Calculated properties

[r2SCAN+D4] AuSbTe3 (No. 160): formation enthalpy = -0.04 eV/atom
[DFT-r2SCAN] LiCuO (I4/mmm), (210) surface: surface energy = 0.63 J/m2